{"formula": "α-cristobalite SiO₂(101) terminated by 4.9 non-geminal single silanol groups per nm²", "case": "reaction O-VO(OiPr)2* → O-VO(OH)(OiPr)* + MeCH=CH2 (alkene elimination; following O-H* + VO(OiPr)3 → O-VO(OiPr)2* + iPrOH; the grafted V is bonded to one O of the surface), 1.63 nm² surface cell", "xc": "ωB97M-V//r2SCAN+rVV10", "remark": "not checked against measurements", "energy barrier [eV]": 1.89, "Ea,rev (from adsorbed products) [eV]": 1.13}